First-principles data

| compound | space group | method | remark | E_f [eV atom⁻¹] |
|---|---|---|---|---|
| NiCu2Ag | F-43m, cubic | LDA | - | 0.16 |
| TaRuCo2 | P4/mmm | r2SCAN | doubtful: it includes the strain energy of another functional's geometry | -0.10 |
| Ge7Si | P3m1 | PBE | doubtful: it includes the strain energy of another functional's geometry | 0.02 |
| ordered Ta2.5Nb2.5Ge3 | Cm, monoclinic | PBEsol | - | -0.49 |
| ordered Ge0.7Si0.3 | R3m, rhombohedral | SCAN | doubtful: it includes the strain energy of another functional's geometry | 0.03 |
| AuB3P3 | Pm, monoclinic | SCAN | doubtful: it includes the strain energy of another functional's geometry | 0.11 |
| MnPbCl6 | Pmma, orthorhombic | r2SCAN | doubtful: it includes the strain energy of another functional's geometry | -1.03 |
| InAgSTe | I212121, orthorhombic | LAK | doubtful: it includes the strain energy of another functional's geometry | -0.51 |
| ordered Mg0.2Zn0.8O | R3m, rhombohedral | r2SCAN | doubtful: it includes the strain energy of another functional's geometry | -1.90 |
| BaHgTe2 | R-3m | WC | - | -0.77 |
| Co2RhIr | Cm, monoclinic | PET-OMat-S (machine-learned potential) | - | 0.04 |
| ordered CdSe0.8Te0.2 | I-4m2, tetragonal | r2SCAN | - | -0.71 |